Computed values

intermetallic Hf2CoAl8 (No. 123); r²SCAN; electronic DOS in a window of about ±0.4 eV centered on the Fermi energy: 0.354 states/eV per atom
molybdenum mononitride (No. 159); MS1; electronic DOS in a window of about ±0.4 eV centered on the Fermi energy: 0.362 states/eV per atom
intermetallic Mg3Au2Zn4 (No. 12); GGA-PBEsol; electronic DOS in a window of about ±0.4 eV centered on the Fermi energy: 0.302 states/eV per atom
intermetallic MgLa2Sn9 (No. 123), neutral V(Sn) (site 3 of 4), 24-atom simulation cell; GGA-PBEsol; electronic DOS in a window of about ±0.4 eV centered on the Fermi energy: 0.575 states/eV per atom
intermetallic BaNiGa2 (No. 63), Fe(Ni), substituted fraction x = 1/8; HSE; electronic DOS in a window of about ±0.4 eV centered on the Fermi energy: 0.433 states/eV per atom; spin polarization near the Fermi level: 0.21 %; maximum spin magnetic moment on a single atom: 2.971 μB
TaSn2SSe5 (No. 8), neutral Li(i), 27-atom simulation cell; r2SCAN+rVV10; electronic DOS in a window of about ±0.4 eV centered on the Fermi energy: 0.275 states/eV per atom
Hf2S (P63/mmc), Cd substituting for Hf, 1 in 16; SG4; electronic DOS in a window of about ±0.4 eV centered on the Fermi energy: 0.409 states/eV per atom
intermetallic WMo4Rh5 (No. 123); SCAN+rVV10; electronic DOS in a window of about ±0.4 eV centered on the Fermi energy: 0.550 states/eV per atom
dicalcium cuprate (No. 71), Sn(Ca), substituted fraction x = 1/10; HSE12s; electronic DOS in a window of about ±0.4 eV centered on the Fermi energy: 0.108 states/eV per atom
Fe2P-type Pd2Ge; optB88-vdW; electronic DOS in a window of about ±0.4 eV centered on the Fermi energy: 0.254 states/eV per atom
ytterbium cadmium germanide (YbCdGe) (No. 157), Zn(Cd), substituted fraction x = 1/9; r²SCAN (remark: doubtful: two programs disagree under PBEsol); electronic DOS in a window of about ±0.4 eV centered on the Fermi energy: 3.076 states/eV per atom
Cu2PS4 (I-42m); HISS (remark: doubtful: it relaxed to a cell whose proportions differ from the given one's by over 8%); electronic DOS in a window of about ±0.4 eV centered on the Fermi energy: 0.482 states/eV per atom